Calculated properties

Crystal; Case; Functional; Remark; Result
silicon oxidation by aqueous Cl2 in the cluster approximation (Si-Si bond of SiH2(SiH3)-SiH3); etchant conc. 1 M, single-step oxidation, 3 added explicit H₂O; r²SCAN-D4/SMD//B3LYP-D4; "this method missed its lab check; the change with temperature is unreliable"; log10 of the reaction rate per bond in 1/s from the Eyring equation at 80 °C with 1 M etchant -0.2
aqueous cleavage of the Si-O bond of Si(CH3)2(CH2OC(O)(C(CH3)(=CH2)))-OCH2CH3 by acid hydrolysis with H3O⁺; explicit solvation by 3 further H2O, 1 mol dm⁻³ etchant, by an associative mechanism; LC-ωPBE-D3(BJ)/SMD//B3LYP-D4; "this method missed its lab check; the change with temperature is unreliable"; "log10 of the reaction rate per bond in 1/s from the Eyring equation at 80 °C with 1 M etchant 0.9; log10 of the reaction rate per bond in 1/s from the Eyring equation at 160 °C with 1 M etchant 1.2"
Si-N bond scission by aqueous H3PO4 in Si(NH2)2F-NH2 (a model cluster for Si3N4); explicit solvation by 3 further H2O, 1 mol dm⁻³ etchant, by an associative mechanism; r²SCAN-D4/SMD//B3LYP-D4; "this method missed its lab check; the change with temperature is unreliable; ωB97M-V's Si-N barriers are far below those from measured etch rates"; "log10 of the reaction rate per bond in 1/s from the Eyring equation at 80 °C with 1 M etchant 6.6; log10 of the reaction rate per bond in 1/s from the Eyring equation at 160 °C with 1 M etchant 8.1"
OH⁻-induced splitting of Si(NH2)3-N(CH3)2 (SiCN model cluster) at its Si–N bond under aqueous conditions; explicit solvation by 3 further H2O, 1 mol dm⁻³ etchant, by an associative mechanism; LC-ωPBE-D3(BJ)/SMD//B3LYP-D4; "this method missed its lab check; the change with temperature is unreliable; ωB97M-V's Si-N barriers are far below those from measured etch rates"; log10 of the reaction rate per bond in 1/s from the Eyring equation at 80 °C with 1 M etchant 0.6
Si-O bond breaking by H2SO4(aq) in SiO2 modeled as a Si(OH)F2-OSiH3 cluster; 1 M pre-complexed etchant, +3 explicit H2O, associative route; LC-ωPBE-D3(BJ)/SMD//B3LYP-D4; "this method missed its lab check; the change with temperature is unreliable"; "log10(k_Eyring/s⁻¹) per bond at 80 °C with 1 mol/L pre-associated etchant 0.1; log10(k_Eyring/s⁻¹) per bond at 160 °C with 1 mol/L pre-associated etchant 0.6"
aqueous cleavage of the In-O bond of In(OH)2(H2O)-OGa(OH)2(H2O) (a cluster model of an oxide of In, Ga, Zn or Sn, such as IGZO or ITO) by HF with H3O⁺; reactants plus 3 explicit H2O, preformed etchant complex conc. 1 M, incoming group attaches to the metal first; PBE0-D3(BJ)/SMD//B3LYP-D4; "this method missed its lab check; the change with temperature is unreliable; the metal has fewer neighbors than in many solids, so may react far more easily than its film; the metal may hold too few waters; ωB97M-V's barriers on metals are below measured ones; forms with a further bridge, which can be much lower, were left out"; log10(k_Eyring/s⁻¹) per bond at 80 °C with 1 mol/L pre-associated etchant 5.8
Si–H bond oxidation by peracetic acid (PAA) in water for the Si(SiH3)(SnH3)(OH)-H cluster model of SiGeSn; 3 extra explicit H2O, [etchant] = 1 M, multistep oxidation pathway; LC-ωPBE-D3(BJ)/SMD//B3LYP-D4; "this method missed its lab check; the change with temperature is unreliable"; log10 of the reaction rate per bond in 1/s from the Eyring equation at 80 °C with 1 M etchant -9.0
oxidative attack of aqueous H2O2, together with HF, on the Si–Ge bond of the SiGe model cluster SiH2(GeH3)-GeH3; extra explicit H2O: 3, etchant: 1 M and preassociated, oxidation: single-step; ωB97M-V/C-PCM//B3LYP-D4; "this method missed its lab check; the change with temperature is unreliable; ωB97M-V's barriers for Ge and SiGe are far above those from measured etch rates"; log10(k_Eyring/s⁻¹) per bond at 80 °C with 1 mol/L pre-associated etchant -9.3
the aqueous cleavage of the Si-N bond of Si(NH2)F2-N(SiH3)2 (a cluster model of silicon nitride) by water; 3 further explicit waters, in pure water, associative path; r²SCAN-D4/SMD//B3LYP-D4; "this method missed its lab check; the change with temperature is unreliable; probably overstates the barrier, as another protonated group would leave first; ωB97M-V's Si-N barriers are far below those from measured etch rates"; "log10 of the reaction rate per bond in 1/s from the Eyring equation for pure water at 80 °C 6.7; log10 of the reaction rate per bond in 1/s from the Eyring equation for pure water at 160 °C 6.3"
the aqueous oxidation of the Si-Ge bond of Si(OSiH3)3-GeH3 (a cluster model of SiGe under its native oxide) by peracetic acid; 3 further explicit waters, etchant at 1 mol/L, multistep oxidation; PBE0-D3(BJ)/SMD//B3LYP-D4; "this method missed its lab check; the change with temperature is unreliable; ωB97M-V's barriers for Ge and SiGe are far above those from measured etch rates"; log10 of the reaction rate per bond in 1/s from the Eyring equation at 80 °C with 1 M etchant -0.4
cleavage of the Ge-H bond in GeH2(GeH3)-H (Ge cluster model) by aqueous OH⁻; extra explicit H2O: 3, etchant: 1 mol/L, pathway: direct, no adduct; DLPNO-CCSD(T)/CBS//B3LYP-D4 plus ωB97M-V/SMD solvation; "this method missed its lab check; the change with temperature is unreliable; rough, as its top isn't a saddle; ωB97M-V's barriers for Ge and SiGe are far above those from measured etch rates"; log10 of the reaction rate per bond in 1/s from the Eyring equation at 80 °C with 1 M etchant -9.0
aqueous-phase hydrolysis of the Ga-As linkage by water in the Ga(OH)2(H2O)-AsH2 cluster representing GaAs; no further explicit waters, etchant at 1 mol/L, hydrolysis; PBE0-D3(BJ)/SMD//B3LYP-D4; "this method missed its lab check; the change with temperature is unreliable; the metal has fewer neighbors than in many solids, so may react far more easily than its film; the metal may hold too few waters; ωB97M-V's barriers on metals are below measured ones"; "log10 of the reaction rate per bond in 1/s from the Eyring equation for pure water at 80 °C -0.1; log10 of the reaction rate per bond in 1/s from the Eyring equation for pure water at 160 °C 1.3"
the aqueous cleavage of the Si-C bond of SiF3-CH(SiH3)2 (a cluster model of SiC or SiCO) by OH⁻; 3 further explicit waters, etchant at 1 mol/L, associative path; DLPNO-CCSD(T)/CBS//B3LYP-D4 plus ωB97M-V/SMD solvation; "this method missed its lab check; the change with temperature is unreliable"; log10 of the reaction rate per bond in 1/s from the Eyring equation at 80 °C with 1 M etchant -5.7
Si–C bond cleavage in the SiC or SiCO cluster model Si(OH)3-CH2SiH3 by OH⁻ in aqueous solution; 1 further explicit water, etchant at 1 mol/L, associative path; DLPNO-CCSD(T)/CBS//B3LYP-D4 plus ωB97M-V/SMD solvation; "this method missed its lab check; the change with temperature is unreliable; with so few waters the separated reactants lie too high, so the etchant seems too reactive"; log10 of the reaction rate per bond in 1/s from the Eyring equation at 80 °C with 1 M etchant -0.3
breaking of the Si–N bond by an aqueous HF2⁻ ion in a Si(OSiH3)3-NHSiH3 cluster representing silicon oxynitride; explicit solvation by 3 further H2O, 1 mol dm⁻³ etchant, by an associative mechanism; ωB97M-V/C-PCM//B3LYP-D4; "this method missed its lab check; the change with temperature is unreliable; ωB97M-V's Si-N barriers are far below those from measured etch rates"; log10 of the reaction rate per bond in 1/s from the Eyring equation at 80 °C with 1 M etchant 2.9
aqueous cleavage of the Si-Si bond of SiH3-SiH3 (a cluster model of silicon) by acid hydrolysis with H3O⁺; extra explicit H2O: 3, etchant: 1 mol/L, pathway: direct, no adduct; PBE0-D3(BJ)/SMD//B3LYP-D4; "this method missed its lab check; the change with temperature is unreliable; probably too high, as the hydronium must stay beside the bond"; "log10 of the reaction rate per bond in 1/s from the Eyring equation at 80 °C with 1 M etchant -13.4; log10 of the reaction rate per bond in 1/s from the Eyring equation at 160 °C with 1 M etchant -10.1"